Simulation summary

ordered InP0.5Sb0.5 in P3m1
functional: DFT (r2SCAN)
remark: doubtful: it includes the strain energy of another functional's geometry
enthalpy of formation: -0.2 eV atom⁻¹

NbAlB4 in Pmmm
functional: PET-OMat-S (machine-learned potential)
enthalpy of formation: -0.3 eV atom⁻¹

MgNiTi2O6 in R3
functional: DFT (PBEsol)
enthalpy of formation: -2.6 eV atom⁻¹

In2Au3Sb5 in R3m
functional: RPBE
enthalpy of formation: 0.0 eV atom⁻¹

ordered CdS0.25Se0.75 in Pm
functional: DFT (PBE)
enthalpy of formation: -0.6 eV atom⁻¹

NbMoS2Se2 in P-6m2
functional: r2SCAN+D3(BJ)
enthalpy of formation: -1.0 eV atom⁻¹

Mn2InCrO5 in P63/mmc
functional: PBE+U
enthalpy of formation: -2.0 eV atom⁻¹

In3Te2S in P-3m1
functional: RPBE+D3
remark: doubtful: it includes the strain energy of another functional's geometry
enthalpy of formation: -0.4 eV atom⁻¹

ordered InAs0.5Sb0.5 in P3m1
functional: DFT (r2SCAN)
enthalpy of formation: -0.3 eV atom⁻¹

TaSi3C4 in P3m1
functional: DFT (LDA)
remark: doubtful: it includes the strain energy of another functional's geometry
enthalpy of formation: 0.0 eV atom⁻¹

ordered Sn2.5Ge1.5Pb in Cm
functional: DFT (PBEsol)
enthalpy of formation: 0.1 eV atom⁻¹

Sc3InAl2N6 in C2
functional: r2SCAN+rVV10
enthalpy of formation: -1.6 eV atom⁻¹

InGaScAlO6 in Cm
functional: SevenNet-0 (machine-learned potential)
enthalpy of formation: -2.4 eV atom⁻¹

HfTiC2 in Cm
functional: PET-OMAD-S (machine-learned potential)
enthalpy of formation: -0.9 eV atom⁻¹

Zn2SiGeAs4 in Pc
functional: DFT (r2SCAN)
enthalpy of formation: -0.2 eV atom⁻¹

ordered Hf0.25Zr0.75O2 in Pmmm
functional: SevenNet-l3i5 (machine-learned potential)
enthalpy of formation: -3.3 eV atom⁻¹